{"compound": "SrRh2(P2O7)2", "space_group": "P-1", "method": "DFT (r2SCAN)", "rms displacement u_rms of P along [100] at T = 298 K [angstrom]": 0.064, "root-mean-square displacement of phosphorus atoms along b at 298 K [angstrom]": 0.064, "rms displacement of P along c at 298 K [angstrom]": 0.069, "rms displacement u_rms of O along [100] at T = 298 K [angstrom]": 0.093, "root-mean-square displacement of oxygen atoms along b at 298 K [angstrom]": 0.093, "rms displacement of O along c at 298 K [angstrom]": 0.088}
{"compound": "MgZr₆Bi₂ intermetallic", "space_group": "P6̄2m, no. 189", "method": "DFT (r2SCAN)", "number of interstitial electrons per formula unit": 0.19}
{"compound": "Bi2Ge3Te6", "space_group": "R3m", "method": "HSE06 + spin-orbit coupling", "Seebeck coefficient S of the undoped material at 900 K [μV/K]": -22}
{"compound": "P3121 BiPO4(10-10) on Pnma GeS(100)", "method": "r²SCAN+rVV10", "smallest cross-interface atomic separation [angstrom]": 2.84}
{"compound": "francium chromium telluride (Fr₄CrTe₄)", "space_group": "I4̄2m, no. 121", "method": "r²SCAN + spin-orbit coupling", "magnetic anisotropy constant K [MJ/m³]": 0.062, "magnetocrystalline energy [meV per magnetic atom]": 0.17}
{"compound": "mercury manganese chloride (Hg₂MnCl₆)", "space_group": "C2/m, no. 12", "method": "r²SCAN + spin-orbit coupling", "Mn orbital moment for magnetization along the b axis [μB]": 0.004, "manganese orbital moment m_orb for the [0.21 0 1] spin direction [μB]": 0.005}
{"compound": "bilayer with GaSe on top of PbBi₂Te₄", "method": "r²SCAN+rVV10 with HSE06 band edges", "CBO (GaSe relative to PbBi₂Te₄) [eV]": 1.706}
{"compound": "EuHg₃ intermetallic", "space_group": "P6₃/mmc, no. 194", "method": "r²SCAN+U", "paramagnetic Curie temperature θ_p [K]": 41, "experimental value": "Curie-Weiss temperature = -69 K (MgCd3 type)"}
{"compound": "manganese indium gallium oxide (MnInGaO₄)", "space_group": "Imma, no. 74", "method": "r²SCAN+U", "rms displacement u_rms of Mn along [100] at T = 298 K [angstrom]": 0.079, "root-mean-square displacement of manganese atoms along b at 298 K [angstrom]": 0.080, "rms displacement of Mn along c at 298 K [angstrom]": 0.076, "rms displacement u_rms of In along [100] at T = 298 K [angstrom]": 0.071, "root-mean-square displacement of indium atoms along b at 298 K [angstrom]": 0.058, "rms displacement of In along c at 298 K [angstrom]": 0.066}
{"compound": "strontium magnesium nickel oxide (SrMg₁₄NiO₁₆)", "space_group": "P4/mmm, no. 123", "method": "DFT (r2SCAN)", "slowest magnon speed [km s⁻¹]": 0.36}
{"compound": "WMnIr₆ intermetallic", "space_group": "P4/mmm, no. 123", "method": "r²SCAN + spin-orbit coupling", "magnetic anisotropy constant K [MJ/m³]": -0.41, "magnetocrystalline energy [meV per magnetic atom]": -0.29}
{"compound": "Ga2 Ir1 Ni2 Pt1 Ti2", "space_group": "Pm, no. 6", "method": "DFT (r2SCAN)", "saturation magnetic polarisation J_s [T]": 0.011, "spin polarization ratio at the Fermi level [%]": -2}
{"compound": "cesium samarium sulfide (CsSmS₂)", "space_group": "P6₃/mmc, no. 194", "system": "n-type carriers", "method": "r²SCAN + spin-orbit coupling", "thermoelectric power at 300 K and a carrier density of 1e+21 cm⁻³ [μV/K]": -39}
{"compound": "VRhIrGa intermetallic", "space_group": "I4̄m2, no. 119", "system": "recoil-free γ-ray resonance absorption by iridium-193", "method": "DFT (r2SCAN)", "quadrupole splitting (QS) at the Ir site [mm/s]": 1.24, "electric field gradient (EFG) V_zz at iridium nuclei [×10²¹ V/m²]": 8.06, "EFG asymmetry parameter η at the Ir site": 0.03}
{"compound": "double perovskite strontium yttrium tantalate", "system": "Ni(Ta) defect, at the allowed chemical potentials that minimize its formation energy", "method": "r²SCAN with HSE06 band edges", "remark": "further charges may be stable", "ΔE_f(q = +2) with the Fermi energy at the VBM [eV]": 0.25}
{"compound": "Ba6Au2TlI3", "space_group": "C2/m", "system": "197Au Mössbauer spectrum", "method": "r²SCAN+rVV10", "quadrupole splitting (QS) at the Au site [mm/s]": -0.68, "electric field gradient (EFG) V_zz at gold nuclei [×10²¹ V/m²]": -5.90, "EFG asymmetry parameter η at the Au site": 0.72}
{"compound": "HfTi₄Os intermetallic", "space_group": "C2/m, no. 12", "method": "DFT (r2SCAN)", "electric field gradient (EFG) V_zz at hafnium nuclei [×10²¹ V/m²]": 16.6, "EFG asymmetry parameter η at the Hf site": 0.56, "Hf quadrupolar coupling constant C_Q (absolute value) [MHz]": 1351, "highest Hf NQR frequency [MHz]": 280, "electric field gradient (EFG) V_zz at osmium nuclei [×10²¹ V/m²]": -7.99, "EFG asymmetry parameter η at the Os site": 0.44}
{"compound": "FeRh₄ZnGa₂ intermetallic", "space_group": "P4/mmm, no. 123", "method": "r²SCAN + spin-orbit coupling", "Fe orbital magnetic moment (spin quantization axis along c) [μB]": 0.057, "Rh orbital magnetic moment (spin quantization axis along c) [μB]": 0.014, "m_orb(Fe) for M ∥ a [μB]": 0.054, "m_orb(Rh) for M ∥ a [μB]": 0.014}
{"compound": "AgAu₄Bi intermetallic", "space_group": "F4̄3m, no. 216", "method": "DFT (r2SCAN)", "electric field gradient (EFG) V_zz at gold nuclei [×10²¹ V/m²]": -23.8, "EFG asymmetry parameter η at the Au site": 0.00, "Au quadrupolar coupling constant C_Q (absolute value) [MHz]": 314, "highest Au NQR frequency [MHz]": 157}
{"compound": "Ti₂IrPt₅ intermetallic", "space_group": "Pbam, no. 55", "method": "DFT (r2SCAN)", "electric field gradient (EFG) V_zz at iridium nuclei [×10²¹ V/m²]": -5.45, "EFG asymmetry parameter η at the Ir site": 0.18}
{"compound": "SrPtAl", "space_group": "P213", "method": "DFT (r2SCAN)", "electric field gradient (EFG) V_zz at platinum nuclei [×10²¹ V/m²]": 24.0, "EFG asymmetry parameter η at the Pt site": 0.00}
{"compound": "silver manganese indium sulfide (AgMn₂InS₄)", "space_group": "I4̄2m, no. 121", "method": "r²SCAN + spin-orbit coupling", "Mn orbital magnetic moment (spin quantization axis along c) [μB]": 0.004, "m_orb(Mn) for M ∥ a [μB]": 0.005}
{"compound": "copper manganese selenide (Cu₃Mn₃Se₈)", "space_group": "R3̄m, no. 166", "method": "r²SCAN + spin-orbit coupling", "magnetic anisotropy constant K [MJ/m³]": 0.38, "magnetocrystalline energy [meV per magnetic atom]": 0.22, "magnetocrystalline anisotropy field μ₀H_A [T]": 2.5, "magnetic hardness parameter √(K/(μ₀M_s²))": 1.84, "theoretical limit of the magnetic energy product (BH)_max [kJ/m³]": 28}
{"compound": "fcc Ni(100) contact on orthorhombic Bi₂SiO₅(100)", "method": "r²SCAN+rVV10 with HSE06 band edges", "remark": "this method failed a lab check: a barrier's change between two metals on one substrate", "Schottky barrier height for electrons [eV]": 1.23}
{"compound": "MnRh₁₄Ir intermetallic", "space_group": "P4/mmm, no. 123", "method": "DFT (r2SCAN)", "Ir quadrupolar coupling constant C_Q (absolute value) [MHz]": 27.4, "highest Ir NQR frequency [MHz]": 13.7}
{"compound": "B1 C1 Fe2 Zr1", "space_group": "Cmcm, no. 63", "method": "r²SCAN + spin-orbit coupling", "Fe orbital moment for magnetization along the b axis [μB]": 0.053, "B orbital moment for magnetization along the b axis [μB]": -0.004, "m_orb(Fe) for M ∥ a [μB]": 0.037, "m_orb(B) for M ∥ a [μB]": -0.002}
{"compound": "Ti₂VIr intermetallic", "space_group": "Ama2, no. 40", "system": "recoil-free γ-ray resonance absorption by iridium-193", "method": "DFT (r2SCAN)", "quadrupole splitting (QS) at the Ir site [mm/s]": -0.61, "electric field gradient (EFG) V_zz at iridium nuclei [×10²¹ V/m²]": -3.82, "EFG asymmetry parameter η at the Ir site": 0.49}
{"compound": "Cu2 Hg1 Se1 Si1 Te3", "space_group": "Cm, no. 8", "method": "r²SCAN+rVV10", "rms vibrational amplitude of copper along a single axis at T = 298 K [angstrom]": 0.134, "rms vibrational amplitude of mercury along a single axis at T = 298 K [angstrom]": 0.154, "rms vibrational amplitude of silicon along a single axis at T = 298 K [angstrom]": 0.099, "rms vibrational amplitude of tellurium along a single axis at T = 298 K [angstrom]": 0.107, "rms vibrational amplitude of selenium along a single axis at T = 298 K [angstrom]": 0.108}
{"compound": "lanthanum rhenium osmium boride (La₂ReOs₂B₅)", "space_group": "C2, no. 5", "method": "DFT (r2SCAN)", "electric field gradient (EFG) V_zz at osmium nuclei [×10²¹ V/m²]": -12.7, "EFG asymmetry parameter η at the Os site": 0.82, "Os quadrupolar coupling constant C_Q (absolute value) [MHz]": 263, "highest Os NQR frequency [MHz]": 146}
{"compound": "Na2Ti3O7-type lithium trititanate", "system": "hole carriers", "method": "HSE06 + spin-orbit coupling", "remark": "The holes are so heavy that they may hop rather than move in bands, which the calculation assumes", "maximum power factor per unit relaxation time (PF/τ) at 600 K [×10¹⁰ W/(m K² s)]": 14, "maximum power factor per unit relaxation time (PF/τ) at 900 K [×10¹⁰ W/(m K² s)]": 16}
{"compound": "Ni₂MnAl intermetallic", "space_group": "I4/mmm, no. 139", "method": "DFT (r2SCAN)", "B/G ratio": 2.14}
{"compound": "O-form phosphorus pentoxide", "system": "T = 600 K", "method": "DFT (r2SCAN)", "intragrain lattice thermal conductivity along a for a grain size of 100 nm [W/m·K]": 3.6, "lattice thermal conductivity along the b axis within a single 100 nm grain [W/m·K]": 2.5, "κ_L ∥ c (within one 100 nm grain) [W/m·K]": 1.7}